Calculated properties

We ran r2SCAN+rVV10 on cesium plutonium tin sulfide (Cs3Pu3SnS8) (R-3m) and found that its formation energy from the elements is -1.7 eV per atom.
When bismuth cadmium rhodium oxide (Bi2CdRhO6) (R3) is calculated with r²SCAN, the formation energy from the elements is -1.1 eV per atom.
When the Ti-Mo-Ni compound Ti4MoNi3 (Pmmm) is calculated with r²SCAN, the formation energy from the elements is -0.3 eV per atom.
We ran r2SCAN+rVV10 on MgMoTeO6 (P2_12_12) and found that its formation energy from the elements is -2.0 eV per atom.
When thallium barium iodide (TlBa5I5) (C2/m) is calculated with r2SCAN+rVV10, the formation energy from the elements is -1.5 eV per atom.
When beryllium indium fluoride (BeInF3) (Pnma) is calculated with r²SCAN, the formation energy from the elements is -2.8 eV per atom.
When γ-In2S3 (P-3m1) is calculated with r2SCAN+rVV10, the formation energy from the elements is -0.7 eV per atom. Experimentally, In2S3 (I41/amd) has a formation enthalpy of -0.7375 eV/atom (298 K).
We ran r²SCAN on barium erbium silver sulfide (BaErAgS3) (C2/m) and found that its formation energy from the elements is -1.9 eV per atom.
When strontium lanthanum uranium sulfide (Sr2LaUS6) (P2_1/c) is calculated with r2SCAN+rVV10, the formation energy from the elements is -2.2 eV per atom.
When the Ba-Sr-Mg compound Ba6Sr3Mg (P2_1/m) is calculated with r²SCAN, the formation energy from the elements is 0.0 eV per atom.
We ran r2SCAN+U on bismuth magnesium manganese oxide (BiMg2MnO6) (R3) and found that its formation energy from the elements is -2.1 eV per atom.
We ran r²SCAN on SrGdAl3O7 (Cmm2) and found that its formation energy from the elements is -3.4 eV per atom.
We ran r²SCAN on the Ca-Ag-Au-Zn compound Ca2AgAu2Zn (Ibam) and found that its formation energy from the elements is -0.6 eV per atom.
We ran r²SCAN on strontium iridium palladium germanide (SrIrPdGe2) (P4/nmm) and found that its formation energy from the elements is -0.7 eV per atom.
When the Rh-Pt-Cu compound RhPt2Cu (P4/mmm) is calculated with r²SCAN, the formation energy from the elements is -0.1 eV per atom.
We ran r²SCAN on trigonal KLiSO4 and found that its formation energy from the elements is -2.1 eV per atom.
When K3PO3S (R3c) is calculated with r²SCAN, the formation energy from the elements is -2.1 eV per atom.
When Tb3NTe3 (P21/c) is calculated with r2SCAN+rVV10, the formation energy from the elements is -1.8 eV per atom.
When the Ca-Ag-Zn compound Ca5Ag4Zn (P4/mmm) is calculated with r²SCAN, the formation energy from the elements is -0.3 eV per atom.
We ran r²SCAN on the Ca-Mg-In compound Ca6Mg2In (P-3m1) and found that its formation energy from the elements is -0.1 eV per atom.
When the Zr-In-Al compound ZrIn2Al (P4/mmm) is calculated with r²SCAN, the formation energy from the elements is -0.3 eV per atom.
When platinum rhodium telluride (Pt5RhTe12) (C2/m) is calculated with r2SCAN+rVV10, the formation energy from the elements is -0.4 eV per atom.
When TlN2F (Cm) is calculated with r2SCAN+rVV10, the formation energy from the elements is -0.9 eV per atom.
When the Ca-Pt-Cu compound Ca4PtCu (C2/c) is calculated with r²SCAN, the formation energy from the elements is -0.4 eV per atom.
When K2CeCuCl8 (P-1) is calculated with r2SCAN+U+rVV10, the formation energy from the elements is -1.8 eV per atom.
When sodium lanthanum sulfide (NaLa5S8) (I-4) is calculated with r²SCAN, the formation energy from the elements is -2.4 eV per atom.
When Ba(IO3)F (P21/c) is calculated with r2SCAN+rVV10, the formation energy from the elements is -2.0 eV per atom.
When potassium sodium indium chloride (K2NaInCl4) (P2/m) is calculated with r2SCAN+rVV10, the formation energy from the elements is -1.9 eV per atom.
We ran r²SCAN on the Y-Sc-Zr compound YSc9Zr2 (P4/mmm) and found that its formation energy from the elements is 0.1 eV per atom.
When potassium mercury neptunium oxide (K3HgNp2O9) (P-3m1) is calculated with r²SCAN, the formation energy from the elements is -2.3 eV per atom.
When Li3Ta3TeO12 (P1) is calculated with r²SCAN, the formation energy from the elements is -2.5 eV per atom.
We ran r2SCAN+U on francium cerium fluoride (Fr5Ce2F12) (C2/m) and found that its formation energy from the elements is -3.5 eV per atom.